Simulation summary

Task: estimate the DFT-HSE06 result for O interstitial in a TiN(001)/monoclinic HfO₂(010)/TiN(001) stack containing 7.5 additional O per nm² (in the electrode's outer plane at interface 2, 9.4×10¹³ per cm²) (remark: one site in one model; the defect moves or rebonds away from this site).
Answer: net Bader charge of the O atom -1.32 e